Simulation summary

| crystal | case | method | remark | share of surface-reflected electrons that conserve k∥ | fraction of electrons reflected into a different band |
|---|---|---|---|---|---|
| (110) surface of CsCl-type RhAl covered by a thin melt-quenched ruthenium film | layer loading 32 atoms per square nanometre, mean of 2 model structures, 100 Å² cell in plane | r2SCAN meta-GGA | not checked against measurements; a learned potential made the layer; so thin a layer can crystallize, which makes the result depend on the cell; a wider cell would probably scatter more | 0.69 | 0.14 |
| fcc Rh(110) with 8.2 O atoms per nm², deposited at random and annealed | mean of 2 samples, 123 Å² surface cell | r2SCAN meta-GGA | not checked against measurements | 0.37 | 0.47 |
| P-3m1 Pt2Al3(01-12) under a thin melt-quenched SiO2 layer | layer loading 40 atoms per square nanometre, mean of 2 model structures, 151 Å² cell in plane | r2SCAN meta-GGA | not checked against measurements; a learned potential made the layer | 0.44 | 0.60 |
| O/Ru(10-10) (hcp Ru) at 7.6 O atoms/nm² after random deposition and annealing | mean of 2 samples, cut with its top layer 0.78 Å above the next, 92 Å² surface cell | r2SCAN meta-GGA | not checked against measurements; the samples are probably one ordered structure | 0.34 | 0.59 |
| fcc Ir(111) with one adsorbed Ti atom per cell | 102 Å² surface cell | r2SCAN meta-GGA | not checked against measurements | 0.67 | 0.45 |
| CsCl-type IrAl(110) + 1 adsorbed Ir atom per cell | surface unit cell of area 101 Å² | r2SCAN meta-GGA | not checked against measurements; a wider cell would probably scatter more | 0.94 | 0.05 |
| fluorite AuAl2(110) with 7.8 O atoms per nm², deposited at random and annealed | mean over 2 configurations, 153 Å² surface unit cell | r2SCAN meta-GGA | not checked against measurements; the bare face reconstructs in this cell | 0.28 | 0.50 |
| D513 Cu2Al3(11-20) with one adsorbed F atom per cell | surface unit cell of area 142 Å² | r2SCAN meta-GGA | not checked against measurements; a wider cell would probably scatter more | 0.87 | 0.11 |
| Si-terminated fluorite CoSi2(100) with one adsorbed Cl atom per cell | 113 Å² surface cell | r2SCAN meta-GGA | not checked against measurements; the bare face reconstructs in this cell | 0.45 | 0.47 |
| melt-quenched Si3N4 thin film on MnP-type NiSi(010) | layer loading 49 atoms per square nanometre, mean of 2 model structures, 114 Å² cell in plane | r2SCAN meta-GGA | not checked against measurements; a learned potential made the layer | 0.34 | 0.61 |
| bcc W(110) roughened by 0.75 monolayer of its own atoms on random lattice sites | mean of 2 samples, 114 Å² surface cell | r2SCAN meta-GGA | not checked against measurements | 0.36 | 0.35 |
| fcc Cu(111) with a H coverage of 7.9 atoms/nm², randomly deposited and annealed | mean over 2 configurations, 89 Å² surface unit cell | r2SCAN meta-GGA | not checked against measurements | 0.16 | 0.00 |
| Si-terminated fluorite CoSi2(111) under a thin melt-quenched Ru layer | 30 added atoms per nm², averaged over 2 structures, slab cut so its surface layer lies 0.77 Å above the subsurface (Co) layer, lateral cell area 147 Å² | r2SCAN meta-GGA | not checked against measurements; a learned potential made the layer; so thin a layer can crystallize, which makes the result depend on the cell | 0.47 | 0.51 |
| melt-quenched Si3N4 thin film on CsCl-type RuAl(110) | layer loading 49 atoms per square nanometre, mean of 2 model structures, 101 Å² cell in plane | r2SCAN meta-GGA | not checked against measurements; a learned potential made the layer | 0.39 | 0.43 |
| Al-terminated CsCl-type NiAl(100) with 3.8 Cl atoms per nm², deposited at random and annealed | mean of 2 samples, 131 Å² surface cell | r2SCAN meta-GGA | not checked against measurements | 0.58 | 0.03 |
| fcc Al(100) roughened by a half-monolayer strip of its own atoms between two straight steps | steps spaced roughly 14.1 Å apart, supercell area A = 80 Å² | r2SCAN meta-GGA | not checked against measurements | 0.44 | 0.06 |
| Al-terminated L12 Al3Sc(100) with one adsorbed N atom per cell | surface unit cell of area 134 Å² | r2SCAN meta-GGA | not checked against measurements | 0.51 | 0.26 |
| Al-terminated θ-CuAl2(110) with 8.0 H atoms per nm², deposited at random and annealed | mean of 2 samples, cut with its top layer 1.35 Å above the next (Al) layer, termination variant 1, 163 Å² surface cell | r2SCAN meta-GGA | not checked against measurements | 0.39 | 0.39 |
| C54 TiSi2(001) under a thin melt-quenched Ru layer | layer of 30 atoms per nm², mean of 2 samples, 157 Å² surface cell, with a the shortest axis and c the longest | r2SCAN meta-GGA | not checked against measurements; a learned potential made the layer; the bare face reconstructs in this cell; so thin a layer can crystallize, which makes the result depend on the cell | 0.49 | 0.47 |
| P21/m AuAl(010) roughened by a half-monolayer strip of its own atoms between two straight steps | steps about 12.7 Å apart, 160 Å² surface cell, cell with β = 92° | r2SCAN meta-GGA | not checked against measurements | 0.39 | 0.58 |
| MnP-type PdSi(010) + 1 adsorbed O atom per cell | surface unit cell of area 137 Å² | r2SCAN meta-GGA | not checked against measurements | 0.63 | 0.50 |
| Pnma Rh2Si(010) with 12.4 O atoms per nm², deposited at random and annealed | mean over 2 configurations, 80 Å² surface unit cell | r2SCAN meta-GGA | not checked against measurements; a wider cell would probably scatter more; some of the deposited atoms didn't stay | 0.61 | 0.58 |
| Al-terminated θ-CuAl2(110) under a thin melt-quenched TaN layer | layer of 44 atoms per nm², mean of 2 samples, cut with its top layer 1.35 Å above the next (Al) layer, termination variant 1, 163 Å² surface cell | r2SCAN meta-GGA | not checked against measurements; a learned potential made the layer | 0.31 | 0.46 |
| bcc W(110) under a thin melt-quenched SiO2 layer deposited with about 4 extra O atoms per nm² | layer loading 44 atoms per square nanometre, mean of 2 model structures, 114 Å² cell in plane | r2SCAN meta-GGA | not checked against measurements; a learned potential made the layer | 0.40 | 0.34 |
| (110) surface of CsCl-type ScAl after random deposition of 16.3 O atoms per nm² and annealing | mean over 2 configurations, 128 Å² surface unit cell | r2SCAN meta-GGA | not checked against measurements; the bare face reconstructs in this cell | 0.68 | 0.19 |
| melt-quenched TaN thin film on CsCl-type RhAl(110) | layer loading 44 atoms per square nanometre, mean of 2 model structures, 100 Å² cell in plane | r2SCAN meta-GGA | not checked against measurements; a learned potential made the layer; a wider cell would probably scatter more | 0.62 | 0.24 |
| C54 TiSi2(001) under a thin melt-quenched TaN layer | layer of 45 atoms per nm², mean of 2 samples, 157 Å² surface cell, with a the shortest axis and c the longest | r2SCAN meta-GGA | not checked against measurements; a learned potential made the layer; the bare face reconstructs in this cell | 0.27 | 0.56 |
| (010) surface of MnP-type RhSi after random deposition of 15.6 O atoms per nm² and annealing | mean over 2 configurations, 142 Å² surface unit cell | r2SCAN meta-GGA | not checked against measurements | 0.64 | 0.57 |
| C11b MoSi2(110) roughened by a half-monolayer strip of its own atoms between two straight steps | steps about 11.8 Å apart, 106 Å² surface cell | r2SCAN meta-GGA | not checked against measurements | 0.89 | 0.05 |
| Mo/Si-terminated A15 Mo3Si(100) with a flat, clean surface | 95 Å² surface cell | r2SCAN meta-GGA | not checked against measurements | 1 | 0.34 |
| thin TaN layer, melted and quenched, on top of an fcc-Rh(100) surface | layer loading 43 atoms per square nanometre, mean of 2 model structures, 116 Å² cell in plane | r2SCAN meta-GGA | not checked against measurements; a learned potential made the layer | 0.45 | 0.43 |
| D022 Al3Hf(112) with a flat, clean surface | surface unit cell of area 116 Å² | r2SCAN meta-GGA | not checked against measurements | 1 | 0.20 |